First-principles data

DFT (r2SCAN) predicts that a (011̄5)-oriented Sc₂Co₃Ga surface in R3̄m has a surface energy γ of 1.80 J/m^2.
DFT (r2SCAN) predicts that a (2 1 1)-oriented Ba₂GaTaO₆ surface in Fm3̄m has a surface energy γ of 1.25 J/m^2.
r2SCAN+rVV10 gives a (2 1 1)-oriented ordered Mg₀.₈Cd₀.₂Te surface in I4̄ a surface energy γ of 0.59 J/m^2.
r2SCAN+rVV10 predicts that a (0 0 1)-oriented AcTe₃ surface in P2₁/m has a surface energy γ of 0.24 J/m^2.
r2SCAN+D4 gives a (0 1 0)-oriented LiSiO(OH)₃ surface in Pc a surface energy γ of 0.58 J/m^2.
DFT (r2SCAN) gives the (111) surface of Cu3TaTe4 in P-43m (remark: may be polar) a surface energy γ of 0.60 J/m^2.
DFT (r2SCAN) gives a (1 0 0)-oriented TiBe₈Ge₇P₁₆ surface in P4̄ a surface energy γ of 1.09 J/m^2.
r2SCAN+rVV10 gives a (0 0 1)-oriented V₃Si₅As surface in C2 a surface energy γ of 2.10 J/m^2.
DFT (r2SCAN) gives a (1 1 0)-oriented Sr₈CrSn₇O₂₄ surface in P1̄ (remark: may be polar) a surface energy γ of 1.42 J/m^2.
r2SCAN+rVV10 gives a (0001)-oriented Li₂Sr₂AgAsTe₂ surface in P6₃/mmc a surface energy γ of 0.36 J/m^2.
DFT (r2SCAN) predicts that the (1-11) surface of CsAlAs2S5 in P1 has a surface energy γ of 0.39 J/m^2.
DFT (r2SCAN) predicts that a (1 1 0)-oriented monoclinic Ga₂S₃ surface (remark: may be polar) has a surface energy γ of 0.57 J/m^2.